Simulation summary

With MACE-MPA-0 (machine-learned potential), we obtain for PbSnSSe (R3m) an elastic constant C44 of 26.27 GPa, a Poisson's ratio (Hill average) of 0.317, a longitudinal speed of sound in a polycrystal of 3.263 km/s, a transverse speed of sound in a polycrystal of 1.688 km/s and an elastic Debye temperature of 186.3 K. Calculations on Co5Ni intermetallic (P-62m) with PET-OMat-S (machine-learned potential) yield an elastic constant C44 of 81.89 GPa, a Poisson's ratio (Hill average) of 0.243, a longitudinal speed of sound in a polycrystal of 5.559 km/s, a transverse speed of sound in a polycrystal of 3.238 km/s and an elastic Debye temperature of 484.2 K. With HSE06, we obtain for the sodium gold carbide NaAuC2 (P4/mmm) an elastic constant C44 of 2.92 GPa and a Poisson's ratio (Hill average) of 0.283. With MACE-MPA-0 (machine-learned potential), we obtain for PtAuGa2 (P-3m1) an elastic constant C44 of 33.56 GPa and a Poisson's ratio (Hill average) of 0.398. Calculations on GaAl3P3Sb (R3m) with MACE-MPA-0 (machine-learned potential) yield an elastic constant C44 of 35.72 GPa, a Poisson's ratio (Hill average) of 0.289 and a Vickers hardness (empirical estimate) of 6.077 GPa. Calculations on the calcium zirconium vanadium oxide CaZrV2O8 (I-4m2) with PBEsol yield an elastic constant C44 of 45.08 GPa, a Poisson's ratio (Hill average) of 0.334, a longitudinal speed of sound in a polycrystal of 7.343 km/s, a transverse speed of sound in a polycrystal of 3.670 km/s and an elastic Debye temperature of 528.5 K. Calculations on the lithium palladium iodide Li2PdI6 (P-31m) with PET-OMAD-S+D3(BJ) (machine-learned potential) yield an elastic constant C44 of 7.59 GPa and a Poisson's ratio (Hill average) of 0.309. With PET-OMat-S (machine-learned potential), we obtain for YPd2Sn2 intermetallic (P4/nmm) an elastic constant C44 of 19.31 GPa, a Poisson's ratio (Hill average) of 0.417, a longitudinal speed of sound in a polycrystal of 3.756 km/s, a transverse speed of sound in a polycrystal of 1.414 km/s and an elastic Debye temperature of 170.4 K. Calculations on Sc3C (R-3m) with MACE-MPA-0 (machine-learned potential) yield an elastic constant C44 of 18.22 GPa and a Poisson's ratio (Hill average) of 0.278. Calculations on La3CoGa3Sn2 intermetallic (P-62m) with PET-OMat-S (machine-learned potential) yield an elastic constant C44 of 52.88 GPa, a Poisson's ratio (Hill average) of 0.281, a longitudinal speed of sound in a polycrystal of 3.854 km/s, a transverse speed of sound in a polycrystal of 2.127 km/s and an elastic Debye temperature of 242.6 K. With PET-MAD-S 1.6 (machine-learned potential), we obtain for Ta3PdPt2 intermetallic (P4/mmm) an elastic constant C44 of 118.8 GPa, a Poisson's ratio (Hill average) of 0.303, a longitudinal speed of sound in a polycrystal of 4.504 km/s, a transverse speed of sound in a polycrystal of 2.393 km/s and an elastic Debye temperature of 315.0 K. Calculations on the rhodium nickel silicide Rh4NiSi2 (R-3m) with PET-OMat-S (machine-learned potential) yield an elastic constant C44 of 94.98 GPa, a Poisson's ratio (Hill average) of 0.322, a longitudinal speed of sound in a polycrystal of 5.893 km/s, a transverse speed of sound in a polycrystal of 3.021 km/s and an elastic Debye temperature of 422.2 K. With PET-OMat-S+D3(BJ) (machine-learned potential), we obtain for GaBP2 (P3m1) an elastic constant C44 of 57.05 GPa, a Poisson's ratio (Hill average) of 0.235, a Vickers hardness (empirical estimate) of 10.72 GPa, a longitudinal speed of sound in a polycrystal of 7.332 km/s, a transverse speed of sound in a polycrystal of 4.315 km/s and an elastic Debye temperature of 570.9 K. Calculations on MgCdSeTe (R3m) with r2SCAN yield an elastic constant C44 of 13.03 GPa, a Poisson's ratio (Hill average) of 0.342, a longitudinal speed of sound in a polycrystal of 3.716 km/s, a transverse speed of sound in a polycrystal of 1.821 km/s and an elastic Debye temperature of 194.5 K. With MACE-MPA-0 (machine-learned potential), we obtain for Mo3Ru2Ni (P-6m2) an elastic constant C44 of 63.54 GPa, a Poisson's ratio (Hill average) of 0.380, a longitudinal speed of sound in a polycrystal of 5.925 km/s, a transverse speed of sound in a polycrystal of 2.607 km/s and an elastic Debye temperature of 360.1 K. With PET-OMAD-S (machine-learned potential), we obtain for TaIrRh intermetallic (P6_3/mmc) an elastic constant C44 of 90.21 GPa, a Poisson's ratio (Hill average) of 0.326, a longitudinal speed of sound in a polycrystal of 5.050 km/s, a transverse speed of sound in a polycrystal of 2.566 km/s and an elastic Debye temperature of 347.7 K.